## titanium disilicide (P6₂22, no. 180), C40-type structure, fully relaxed shear deformation in the (0001)[-12-10] system
r2SCAN meta-GGA results
strain perpendicular to the slip plane at a shear strain of 21%: -0.6 %
strain perpendicular to the slip plane at a shear strain of 24.5%: -0.4 %

## hafnium disilicide (Cmcm, no. 63), C49-type, c < a < b, shear on the (010) plane in the [001] direction, all other stresses relaxed
r2SCAN meta-GGA results
strain perpendicular to the slip plane at a shear strain of 19.2%: 3.2 %
strain perpendicular to the slip plane at a shear strain of 21%: 4.0 %

## zirconium(III) nitride (Fm-3m, no. 225), (110) biaxial tension, equal in-plane strains, zero out-of-plane normal stress
r2SCAN meta-GGA results
remark: past the first instability in r2SCAN
ε_zz at ε_xx = ε_yy = 10%: -5.1 %
ε_zz at ε_xx = ε_yy = 12%: -5.8 %
ε_zz at ε_xx = ε_yy = 14%: -6.4 %
ε_zz at ε_xx = ε_yy = 16%: -7.1 %
ε_zz at ε_xx = ε_yy = 18%: -7.7 %
ε_zz at ε_xx = ε_yy = 20%: -8.2 %

## WSe2 (P63/mmc), 2H polytype, in shear on (0001) along [1-100], other stresses relaxed
r2SCAN+rVV10 results
strain perpendicular to the slip plane at a shear strain of 1.4%: 0.0 %
strain perpendicular to the slip plane at a shear strain of 2.4%: 0.1 %
strain perpendicular to the slip plane at a shear strain of 3%: 0.2 %
strain perpendicular to the slip plane at a shear strain of 3.5%: 0.3 %
strain perpendicular to the slip plane at a shear strain of 4.4%: 0.4 %
strain perpendicular to the slip plane at a shear strain of 5.2%: 0.6 %

## elemental ruthenium (Fm-3m, no. 225), under (001)[110] shear, all other stress components relaxed
r2SCAN meta-GGA results
strain perpendicular to the slip plane at a shear strain of 1.4%: 0.0 %
strain perpendicular to the slip plane at a shear strain of 3.5%: 0.2 %

## AuSn (P6₃/mmc, no. 194), NiAs-type, (0001)[1-100] shear, other stress components relaxed
r2SCAN meta-GGA results
strain perpendicular to the slip plane at a shear strain of 1.4%: 0.0 %
strain perpendicular to the slip plane at a shear strain of 3.5%: 0.0 %
strain perpendicular to the slip plane at a shear strain of 7%: 0.1 %
strain perpendicular to the slip plane at a shear strain of 10.5%: 0.4 %
strain perpendicular to the slip plane at a shear strain of 12.2%: 0.6 %
strain perpendicular to the slip plane at a shear strain of 13%: 0.6 %

## scandium trialuminide (Pm-3m, no. 221), L1_2 structure, at 4 GPa hydrostatic pressure, shear on (111) along [11-2], other stresses relaxed, stress and strain measured from the pressurized state
r2SCAN meta-GGA results
strain perpendicular to the slip plane at a shear strain of 19.8%: 3.2 %
strain perpendicular to the slip plane at a shear strain of 21%: 3.4 %
strain perpendicular to the slip plane at a shear strain of 22.8%: 3.8 %
strain perpendicular to the slip plane at a shear strain of 24.5%: 4.0 %